Calculated properties

α-cristobalite SiO2(101) with a single-silanol density of 4.9 nm⁻², band of the symmetric Si-C stretch of CH3 bonded to Si (mixed with the symmetric Si-O stretch of O bonded to two Si; motion of the slab's own bonds; one mode per cell) at the reacting site after the step O-H* + SiMe3(NC4H8) → O-SiMe2(NC4H8)* + CH4, cell area 1.6 nm²; rev-vdW-DF2 (remark: the product may have lower forms); mean length of the bonds involved in the stretch 1.863 Å